- wurtzite SiGe: PW91 (remark: doubtful: it includes the strain energy of another functional's geometry) energy relative to the R3 structure -143.0 meV/atom
- rhombohedral ScAlO$_{3}$ (scandium aluminum oxide) [R32, #155]: rigid-ion Morse (force field) energy relative to the R3 structure 10.18 meV/atom